Simulation summary

* HfSnS₄ [#11], constrained to the HfTiS₄ lattice: PET-OMat-S (machine-learned potential) lowest q = 0 optical phonon frequency ν_opt (minus sign if imaginary) 35.60 cm-1
* HfNbTi₂Si₄ [#47]: DFT (r2SCAN) (remark: doubtful: the cell's symmetry or starting geometry may have kept it from a lower structure) cell volume per atom 15.6 Å³ per atom
* Ge₅Si₃ [#156], uniaxial strain ε = -0.8% along [11-20]: GFN1-xTB (tight binding) lowest q = 0 optical phonon frequency ν_opt (minus sign if imaginary) 47.12 cm-1
* Ag₄CuAl₅ [#187], uniaxial strain ε = -2.25% along [0001]: DFT (PBEsol) mean density of states in a window of roughly ±0.2 eV centred on EF 0.271 states/eV per atom, axial stress under uniaxial loading (tensile positive) -3.835 GPa
* Ba2SrTi3O9 [Pm], -0.8% biaxial strain in the (001) plane: rigid-ion Morse (force field) (remark: doubtful) strain energy 1.139 meV/atom, average in-plane normal stress (+ tensile, − compressive) -1.847 GPa
* ScNbC₂ [#123]: DFT (PBEsol) formation enthalpy -0.65 eV per atom
* Cu₂ScAlO₄ [#10]: hybrid DFT (HSE06) calculated smallest direct gap 3.494 eV
* Sc3GaO6 [R3]: vdW-DF calculated VBM–CBM gap 4.34 eV